DFT results

[ωB97M-V/SMD//B3LYP-D4] third transition state in the aqueous cleavage of the Si-H bond of SiF3-H by HF2⁻, 3 further explicit waters, etchant at 1 mol/L, associative path; at this point: Si-H breaks and H transfer: Si-H Wiberg bond order (bond to the leaving group) = 0.33, net atomic charge of the silicon centre from intrinsic atomic orbitals = 1.96 e, intrinsic atomic orbital (IAO) charge of the departing hydrogen = -0.23 e
[transition-state theory on r2SCAN+rVV10] bare C54-TiSi2(001), tetrakis(dimethylamido)hafnium adsorbed on a full inhibitor layer of 3-hexyne (bound by hexyne → C6H9* + H*; 2.6 per nm²), 1.57 nm² cell (remark: not checked against measurements; the slab has a lower form; with estimated vibrations): decadic logarithm of the molecular desorption rate constant in s⁻¹ at 150 °C = 12.3
[ωB97X-D3(BJ)] transition state of the gas-phase protolysis WH2Cp2 + HCOOH → WH(HCOO)Cp2 + H2, singlet PES: W-H distance (breaking bond) = 2.31 angstrom, Mayer bond order of the scissile tungsten–hydrogen bond = 0.20, H-O distance (breaking bond) = 1.84 angstrom, Mayer bond order of the scissile hydrogen–oxygen bond = 0.00, length of the forming W–O bond = 2.78 angstrom, Mayer bond order between the bond-forming W and O atoms = 0.27
[transition-state theory on optB88-vdW//r2SCAN+rVV10] Mo(110) (clean surface), reaction Mo(cht)(CO)3 → Mo(cht)(CO)2* + CO* (Mo(cht)(CO)3 = tricarbonyl(cycloheptatriene)molybdenum) at a full inhibitor layer of acetylacetone (enol) (bound by Hacac → C5H7O2* + ½ H2; 3.3 per nm²), lateral cell area 1.54 nm², under 10 Pa of gas (remark: not checked against measurements; from a constrained structure, not a true saddle; the final products' energy is unknown; with estimated vibrations): log10 of the net rate per site in s⁻¹ at 150 °C, ignoring competing reactions = -39.4, log10 of the net rate per site in s⁻¹ at 250 °C, ignoring competing reactions = -32.8, log10 of the net rate per site in s⁻¹ at 350 °C, ignoring competing reactions = -28.2
[B2GP-PLYP-D3(BJ)//ωB97X-D3(BJ)] the gas-phase dissociative electron attachment e⁻ + HfCl3(OiPr) → HfCl2(OiPr)⁻ + Cl (remark: not checked against measurements): thermodynamic threshold (T = 0 K) = 4.41 eV
[r2SCAN+rVV10 on rescaled r2SCAN geometries] Ti2N [P4_2/mnm, tetragonal], F bound to the Ti vacancy, F neighboring 5 Ti and 2 N, vacancy creation included, reference states: F2(g) for added F, elemental titanium for removed Ti (remark: not checked against measurements): solution energy without ZPE correction = -0.31 eV, ΔE_sol (with r2SCAN ZPE correction) = -0.29 eV
[r2SCAN+rVV10] monoclinic (P21/c) HfO2 with Al on 6.25% of the cation sites and compensating vacancies on 1.56% of the O sites, stress-free, one quasi-random Hf30Al2O63 cell (remark: not checked against measurements): energy relative to the polar orthorhombic Pca2_1 phase = -42.1 meV per formula unit
[binary-encounter-Bethe (BEB) theory on Hartree-Fock orbitals with an ωB97M-V threshold] gaseous norbornadiene, name: bicyclo[2.2.1]hepta-2,5-diene: total electron-impact ionization cross section at the peak = 15.7 Å²
[RPBE//rev-vdW-DF2] surface reaction SiCl3I(a) → SiCl3(a) + I(a) on the Si termination of TiSi(210) (unit cell axes b < c < a): E_a from the adsorbed reactant = 0.37 eV, transition-state level on the energy profile, with the gas-phase reactant as zero = 0.38 eV
[HISS + transition-state theory with a kT/h prefactor] regular Si-O bond near the interface of SiO2 on the polar faces of GaN, 1.3 Å into the amorphous SiO2 from interface 1, the Ga face, (0001), of GaN against SiO2, total charge 0, reaction: Si-O + HF → Si-F + H-O (remark: one path at one site in one model; not checked against measurements): log10(k_forward [s⁻¹]), ZPE included, at 125 °C = -11.2, log10(k_forward [s⁻¹]), ZPE included, at 400 °C = -1.1, log10(k_reverse [s⁻¹]) at 125 °C, incl. ZPE = -16.2, log10(k_reverse [s⁻¹]) at 400 °C, incl. ZPE = -4.1
[transition-state theory on optB88-vdW//r2SCAN+rVV10] amorphous SiO2 with 4.1 OH/nm², tricarbonyl(trimethylenemethane)ruthenium adsorbed on a full inhibitor layer of butanoic acid (bound by nPrCOOH + OH* → C4H7O2* + H2O; 3.4 per nm²), lateral cell area 1.45 nm², under 10 Pa of gas (remark: not checked against measurements; one patch of a glass that a learned potential made; the slab has a lower form; with estimated vibrations): base-10 logarithm of the equilibrium fractional coverage of the intact adsorbate at 250 °C, without reactions = -5.5
[r2SCAN on r2SCAN+rVV10 geometries] pristine (-111) facet of m-ZrO2, C atom (bonded to 3 H and C; one of 2 alike) of intact adsorbed acetylacetone (enol), θ = 0.75 nm⁻² (remark: at best metastable, as a reacted form is lower): initial-state Bader charge of C (no core hole) = 0.01 e, Bader charge on core-ionised C, counting the hole's positive charge = -1.09 e, core-hole-induced increase in the adsorbate's Bader electron count (overestimates CT) = 0.16, max–min spread in initial-state C 1s chemical shifts among like atoms = 0.11 eV
[scalar-relativistic CCSD(T)] pair of neutral Se and Ru atoms in vacuum, lowest electronic state found, head-on collision, vs. center-of-mass energy (remark: not checked against measurements): closest-approach distance at 1000 eV = 0.632 angstrom, closest-approach distance at 3000 eV = 0.457 angstrom
[ωB97X-D3(BJ)] gaseous PtO2, name: platinum dioxide: q_Hirshfeld(Pt) = 0.47 e, Hirshfeld charge on each O atom = -0.24 e
[LAK] Cl_O in the W(110)/a-Al2O3/W(110) stack with 6.2 excess O per nm², d = 1.8 Å from the electrode's outermost plane, interface 1, 1 Al + 3 W coordination, 8.8×10¹³ cm^-2 (remark: one site in one model; the defect moves or rebonds away from this site; unstable Bader basins): number of electrons the electrode gains from the defect, from Bader analysis = 0.69, q_B(Cl), the net Bader charge = -0.76 e
[PBEsol ΔSCF on r2SCAN+rVV10 geometries] (2×2)-O_fcc/Ir(111) at θ_O = 0.25, Cl atom (in Cl2Si; bonded to Si, and to Ir of the surface) of reacted Si2Cl6 (split into Cl2Si (on Ir and O), Cl3OSi (with O from the slab, on Ir) and Cl (on Ir)), θ = 0.98 nm⁻² (remark: its lab check passed, but had no case like this; other products may be lower): Cl 2p3/2 core-electron binding energy (CEBE) from E_F on a scale anchored to one measured line = 198.88 eV
[rev-vdW-DF2] clean Si0.75Ge0.25(001)-2×1, band of the symmetric Ge-H stretch of GeH3 bonded to Si (one mode per cell) at the reacting site after the step GeH4(g) → GeH3* + H* (at the two atoms of one dimer (bare Si and bare Si)), slab model with a cell area of 2.4 nm² (remark: not checked against measurements; the product may have lower forms): surface-normal component of the infrared intensity per cell = 7.1 km/mol
[PBEsol on r2SCAN geometries] W [Im-3m, cubic], Re_W at the unstable stacking fault along the 1/2[1-11] slip path on (110) (remark: not checked against measurements): E_seg at the site nearest the fault plane, negative for binding = -0.234 eV
[optB88-vdW//rev-vdW-DF2] Co(C2H4)* → Co* + C2H4* on the Co(0001) surface (remark: the same calculation in rev-vdW-DF2 missed its lab check; the saddle has no imaginary mode on a rigid slab): E_a from the adsorbed reactant = 0.37 eV
[RPBE + defect scattering theory] MoSi2 [I4/mmm, tetragonal], Ni replacing Mo (NiMo) (remark: not checked against measurements; only the initial slope, as a whole at.% may add far less): direction-averaged residual resistivity per atomic percent in the dilute limit = 87.8 μΩ cm per at.%
[ωB97M-V/SMD//B3LYP-D4] the first transition state in the aqueous cleavage of the Si-C bond of Si(OH)3-CH2SiH3 (a cluster model of SiC or SiCO) by acid hydrolysis with H3O⁺, 3 further explicit waters, etchant at 1 mol/L, dissociative path; at this point: H transfer: Si-C Wiberg bond order (bond to the leaving group) = 0.54, net atomic charge of the silicon centre from intrinsic atomic orbitals = 1.91 e, intrinsic atomic orbital (IAO) charge of the departing carbon = -1.14 e
[B3LYP-D4/C-PCM] third transition state in the aqueous cleavage of the Ge-O bond of Ge(OH)3-OGe(OH)3 (a cluster model of GeO2) by acetic acid, 3 further explicit waters, etchant at 1 mol/L, associative path; at this point: Ge-O breaks: germanium–oxygen separation along the bond to the leaving group = 2.470 angstrom, imag. freq. (abs. value) = 59 1/cm
[HSE06 on r2SCAN geometries] amorphous In-Ga-Zn oxide (In:Ga:Zn = 3:1:2), Zn atom (bonded to 3 O; to 4 O without the defect; 3.76 Å from the defect) at interstitial H (charge -1; as a hydroxyl; nearest metals Ga at 2.3 Å, In at 2.7 Å, In at 2.7 Å, Zn at 3.1 Å and In at 3.2 Å) (remark: such values missed their lab check; a learned potential made the glass; metals trap two of the electrons, and in HSE06 such forms are almost never as stable as charge +1; includes a lasting rearrangement of the glass): ⁶⁷Zn NQCC (C_Q) = 15.8 MHz
[scalar-relativistic Hartree-Fock] an isolated pair of neutral H and B atoms, lowest electronic state found, relative to the separate atoms (remark: not checked against measurements): interaction energy at a separation of 0.6 Å = 12.07 eV, interaction energy at a separation of 0.7 Å = 5.368 eV, interaction energy at a separation of 0.8 Å = 1.483 eV, interaction energy at a separation of 0.9 Å = -0.730 eV, interaction energy at a separation of 1 Å = -1.924 eV
[a collision-limit estimate on PBE0-D3(BJ)] gas-phase reaction Rh(allyl)(chd) → Rh(chd) + allyl, chd: 1,3-cyclohexadiene (remark: not checked against measurements; a structure keeps a stray imaginary mode): common logarithm of an upper bound on the high-pressure-limit rate constant in s⁻¹ at 200 °C = -16.8, common logarithm of an upper bound on the high-pressure-limit rate constant in s⁻¹ at 300 °C = -10.3, common logarithm of an upper bound on the high-pressure-limit rate constant in s⁻¹ at 400 °C = -5.8
[DFT-PBEsol] wurtzite AlN with Sr on 4.17% of the cation sites and Hf on 4.17% of the cation sites, stress-free, one quasi-random Al44Sr2Hf2N48 cell, single domain (remark: not checked against measurements): piezoelectric tensor element e33 = 1.77 C/m², piezoelectric tensor element e31 = -0.62 C/m², piezoelectric tensor element e15 = -0.37 C/m², substrate-clamped piezoelectric coefficient (e31,f) = -1.28 C/m²
[harmonic transition-state theory on r2SCAN+rVV10//rev-vdW-DF2] surface reaction CH2NC_ads → CH2_ads + CN_ads on CoSi2(111), Si termination (remark: the same calculation in rev-vdW-DF2 missed its lab check on barriers): log10 k_fwd (s⁻¹) at 200 °C = 2.9, log10 k_fwd (s⁻¹) at 300 °C = 4.8, log10 k_fwd (s⁻¹) at 400 °C = 6.1, log10 of the site-normalized backward rate constant in s⁻¹ at unit coverages, 300 °C = 1.0
[DFT (r2SCAN)] monoclinic HfO2, H–Zr complex (H_i–Zr_Hf), charge -1, atom: O with 3 Hf at 2.09 to 2.29 Å and 1 Zr at 2.26 Å, 2.2 Å from the defect: ground-state partial charge on oxygen from Bader analysis = -1.34 e, defect-induced change in the Bader charge on oxygen = 0.01 e
[RPBE] the Σ41 (540)[001] symmetric tilt grain boundary in fcc Au (remark: the same calculation in r2SCAN missed its lab check; may depend on the cell's size; sensitive to the k-points): specific grain boundary energy = 0.211 J/m2
[transition-state theory on ωB97M-V//r2SCAN+rVV10] amorphous TiO2 with 4.1 OH/nm², reaction O-H* + HfI4 → O-HfI3* + HI, lateral cell area 1.46 nm², under 10 Pa of gas (remark: r2SCAN+rVV10 missed its lab check on sticking probabilities; one patch of a glass that a learned potential made): log10 of the net rate per site in s⁻¹ at 150 °C, ignoring competing reactions = 4.0, log10 of the net rate per site in s⁻¹ at 250 °C, ignoring competing reactions = 3.9, log10 of the net rate per site in s⁻¹ at 350 °C, ignoring competing reactions = 3.9, log10 of the net rate per site in s⁻¹ at 450 °C, ignoring competing reactions = 3.9
[one-shot HSE06 on r2SCAN+rVV10 orbitals and geometries] free-standing (01-11) film of 6 cation layers cut from hexagonal (P-3m1) La2O3, planes indexed in a 3.9 × 3.9 × 6.1 Å lattice, (2×1) surface mesh, loading of 1 H2O/55 Å² on each face (remark: the same calculation in r2SCAN+rVV10 missed its lab check): surface energy per unit area (mean of both faces, relative to the crystal and free H2O at 0 K) = 0.21 J/m2, total-energy change on adsorption per H2O added to the pristine slab (negative if stabilizing) = -1.579 eV
[transition-state theory on HSE06-D3(BJ)//r2SCAN+rVV10] otherwise hydrogen-terminated Ge(001) 2x1 surface, reaction GeH4(g) → GeH3* + H* (dissociative adsorption) at the two atoms of one dimer (bare Ge and bare Ge), 2.56 nm² simulation cell (remark: r2SCAN+rVV10 missed its lab check on barriers): log₁₀ of the rate of crossing the barrier from the gas, per free site, in s⁻¹, at p = 1 Torr and T = 300 °C = 1.1, log₁₀ of the rate of crossing the barrier from the gas, per free site, in s⁻¹, at p = 1 Torr and T = 400 °C = 1.4, log₁₀ of the rate of crossing the barrier from the gas, per free site, in s⁻¹, at p = 1 Torr and T = 500 °C = 1.6, log10 of the surface reaction rate constant in s⁻¹, starting from the adsorbed state, at 300 °C = 6.8, log10 of the surface reaction rate constant in s⁻¹, starting from the adsorbed state, at 400 °C = 7.6, log10 of the surface reaction rate constant in s⁻¹, starting from the adsorbed state, at 500 °C = 8.3